PBE0-D3(BJ)//ωB97X-D3(BJ) gives the gas-phase ion-pair formation e⁻ + Hf(MeCp)2Me(OMe) → Hf(MeCp)2Me⁺ + OCH3⁻ + e⁻ (remark: not checked against measurements) a thermochemical threshold energy at 0 K of 8.45 eV.